When C2H2 adsorbed on Co(0001) is calculated with rev-vdW-DF2 (remark: this method missed its lab check), the chemisorption or physisorption energy (negative if bound) is -2.94 eV and the formation energy relative to CH4(g) and H2(g) is 1.56 eV.
We ran HSE06 on r²SCAN geometries on a Ga atom (bonded to 4 O at 1.83 to 1.86 Å) in InGaZnO4 in the amorphous phase (pristine, quenched model 4) (remark: such values missed their lab check; a learned potential made the glass) and found that its ⁷¹Ga quadrupolar coupling constant C_Q is 20.5 MHz.
We ran LDA on PBEsol geometries on randomly placed interstitial O atoms in Rh (Fm-3m) (12.0 per 100 lattice sites) and found that its density of states at the Fermi level is 1.3 states/(eV atom).
We ran GGA-PBEsol on interstitial nitrogen atom at the 71° 1/2⟨111⟩ dislocation (mixed character) in cubic Mo (Im-3m, #229) (slip vector 1/2⟨111⟩ on (110), line sense along ⟨111⟩, one defect per 8.1 Å of dislocation length) (remark: the same calculation in r2SCAN missed its lab check in other metals) and found that its Eb to the dislocation, positive if attractive is 1.51 eV.
We ran r²SCAN+rVV10 on single W atom on freestanding 1T-TiS2 monolayer with two S vacancies at nearest sites on opposite faces (remark: not checked against measurements; the empty opening is metastable; a trap on the path costs more to leave; assumes that the spin changes freely) and found that its energy barrier for passing through the monolayer from the landing site is 1.13 eV.
We ran RPBE//rev-vdW-DF2 on AlI3 adsorbed on the (110) facet of Al3Ti with Al as the terminating layer (remark: the same calculation in rev-vdW-DF2 missed its lab check; some starts fell apart, so it may be short-lived) and found that its chemisorption or physisorption energy (negative if bound) is -1.36 eV and its formation energy w.r.t. Al(s) + HI(g) + H2(g) is -4.04 eV.
When Ru(Si) in Si (Δμi = 0 for all elements, relative to the elemental phases) is calculated with rev-vdW-DF2 with HSE06 band edges (remark: not checked against measurements), the formation energy for EF in the middle of the band gap is 1.08 eV and the ground-state defect charge for EF − EV = Eg/2 is 0.00 e.
When tetrakis(dimethylamido)hafnium adsorbed on a full inhibitor layer of trichloro(propyl)silane (bound by Si(nPr)Cl3 + H* → SiC3H7Cl2* + HCl; 2.5 per nm²) on amorphous HfO2 with 6.7 OH/nm² (lateral cell area 1.19 nm², under 10 Pa of gas) is calculated with transition-state theory on ωB97M-V//r²SCAN+rVV10 (remark: not checked against measurements; one patch of a glass that a learned potential made; with estimated vibrations), the log10 of the equilibrium fractional coverage by the intact molecule at 250 °C, ignoring reactions is -5.9.
When the product complex for the gas-phase ligand-exchange reaction GeH4 + AlCl3 → GeH3Cl + AlHCl2 (S = 0) is calculated with PBE0-D3(BJ)//ωB97X-D3(BJ) (remark: not checked against measurements), the enthalpy minus the summed enthalpies of the isolated reactants, all at 298 K is 22.6 kJ mol⁻¹.
When Al,F-codoped polar orthorhombic ZrO2 (Pca2₁) with Al on 3.12% of cation sites and F on 1.56% of anion sites (fully relaxed Zr31AlO63F supercell, one special quasi-random structure) is calculated with r²SCAN (remark: not checked against measurements), the mean electronic dielectric constant is 4.95.
When atomic H adsorbed on Si-terminated CoSi2(111) precovered with 2.0 Co(Cp) per nm² (slab area 1.49 × 10⁻¹⁴ cm² per cell) is calculated with rev-vdW-DF2 (remark: this method missed its lab check on clean surfaces; the clean surface's cell may differ in width), the change in adsorption energy relative to the clean surface (positive = weaker binding) is 0.13 eV.
When Ga(B) in monoclinic Al7BN8 (Cm, #8) (ordered alloy) is calculated with r²SCAN, the dNN(Ga–N) at q = 0 is 1.94 Å and the displacement of Ga from the lattice site in charge state 0 is 0.06 Å.
When complex of one oxygen vacancy and 2 hydrogen atoms near the a-HfO2/a-InGa3Zn2O8 interface (z = 0.1 Å into amorphous HfO2, with z = 0 at interface 2) is calculated with HSE (remark: one site in one model), the total spin magnetisation in charge state 0 is 0.00 Bohr magnetons.
We ran r²SCAN on an In atom (bonded to 5 O and 1 H; to 6 O without the defect; 1.91 Å from the defect) at interstitial H (charge -1; as H on metal; nearest metals Zn at 1.7 Å, In at 1.9 Å, In at 2.6 Å, Zn at 2.7 Å and In at 3.0 Å) in amorphous phase of In-Ga-Zn-O with 2:1:1 cation stoichiometry (remark: such values missed their lab check, which had only other elements; a learned potential made the glass; usually not the lowest form at this charge) and found that its ¹¹⁵In C_Q is -173 MHz and its quadrupolar asymmetry parameter ηQ is 0.23.
When dissociative electron attachment to gas-phase BCl3(NH3) giving BCl2(NH3)⁻ (a weakly bound complex of fragments) + Cl is calculated with PBE0-D3(BJ)//ωB97X-D3(BJ) (remark: not checked against measurements), the minimum energy thermochemically required for the reaction at 0 K is 4.63 eV.
We ran r²SCAN+rVV10//rev-vdW-DF2 on the reaction CHNH2* → CNH2* + H* on Si-terminated C49-TiSi2(021) (axes a < c < b) (remark: the same calculation in rev-vdW-DF2 missed its lab check) and found that its forward activation barrier from the adsorbed reactant is 0.96 eV.